HSE06 hybrid DFT gives a neutral Sn vacancy in AgSnF6 (space group P-1) (32-atom cell, from the pure elements) (remark: doubtful: it includes the strain energy of another functional's geometry) a defect formation enthalpy ΔHf of 10.67 eV. r2SCAN+rVV10 predicts that the neutral point defect Nb_Mn (site 1 of 4) in NbMn8Ru3 (space group P3m1, trigonal) (36-atom supercell, elemental reference states) has a defect formation enthalpy ΔHf of 0.97 eV. GGA-PBEsol gives a neutral Cu-on-Fe antisite in Fe2Ni9Cu (space group P4/mmm) (48-atom cell, from the pure elements) a defect formation enthalpy ΔHf of 0.50 eV. HSE06 hybrid DFT predicts that the neutral point defect P_Pt (11-fold site) in Pt5CdP (space group P4/mmm, tetragonal) (28-atom supercell, elemental reference states) (remark: doubtful: it includes the strain energy of another functional's geometry) has a defect formation enthalpy ΔHf of 1.01 eV. optB88-vdW gives the neutral point defect V_O (site 2 of 4) in SrNb7O9 (space group P4/mmm, tetragonal) (34-atom supercell, elemental reference states) (remark: doubtful: it includes the strain energy of another functional's geometry) a defect formation enthalpy ΔHf of 6.33 eV. BEEF-vdW gives a neutral O interstitial in TiNbPdZn (space group P4mm) (32-atom cell, from the pure elements) (remark: doubtful: it includes the strain energy of another functional's geometry) a defect formation enthalpy ΔHf of -4.06 eV. GGA-PBEsol predicts that a neutral Sc vacancy (site 2 of 3) in Sc5Pd4Au (space group P4/mmm) (40-atom cell, from the pure elements) (remark: doubtful) has a defect formation enthalpy ΔHf of 2.53 eV. r2SCAN meta-GGA predicts that the neutral point defect V_Sn in Sr3RhIn3Sn2 (space group P31m, trigonal) (27-atom supercell, elemental reference states) has a defect formation enthalpy ΔHf of 0.97 eV. MACE-MPA-0 (machine-learned potential) predicts that the neutral point defect V_Co in Zr2Co2Au (space group P4/mbm, tetragonal) (30-atom supercell, elemental reference states) has a defect formation enthalpy ΔHf of 0.46 eV. HSE06 hybrid DFT gives the neutral point defect P_N (site 3 of 3) in InAl3N3P (space group Pm, monoclinic) (32-atom supercell, elemental reference states) (remark: doubtful: it includes the strain energy of another functional's geometry) a defect formation enthalpy ΔHf of 1.60 eV. r2SCAN+SOC predicts that a neutral Pt-on-Au antisite in Sr2Pt3AuSi4 (space group P-4m2) (40-atom cell, from the pure elements) (remark: doubtful: it includes the strain energy of another functional's geometry) has a defect formation enthalpy ΔHf of -1.05 eV. PET-OMat-S (machine-learned potential) predicts that a neutral Te-on-S antisite in Pb4SSe2Te (space group P-1) (32-atom cell, from the pure elements) has a defect formation enthalpy ΔHf of 0.30 eV.